DFT results

r²SCAN+rVV10 predicts that C5H7N3O2S (P2_1/c, monoclinic) has a mean Bader charge (C) of 0.49 e, a mean Bader charge (H) of 0.10 e, a mean Bader charge (O) of -0.53 e, a mean Bader charge (N) of -0.75 e and a mean Bader charge (S) of 0.20 e.
r2SCAN predicts that N3 P1 Zr4 (P6_3/mmc, hexagonal) has a colour CIELAB (L*) of 88, a colour CIELAB (a*) of -5, a colour CIELAB (b*) of 15 and a colour CIELAB (C*) of 16.